Calculated properties

1. amorphous 1:1:4 indium-gallium-zinc oxide, O atom (bonded to 1 Ga and 2 Zn; 3.25 Å from the defect) at an O vacancy (charge 0; the missing O was bonded to 1 In and 3 Zn; nearest metals Zn at 1.5 Å, Zn at 1.7 Å, In at 1.9 Å, Zn at 2.5 Å and Zn at 3.6 Å): r²SCAN (remark: such values missed their lab check; a learned potential made the glass) ¹⁷O quadrupole coupling constant (C_Q) 4.89 MHz, asymmetry η<sub>Q</sub> of the quadrupole coupling tensor 0.35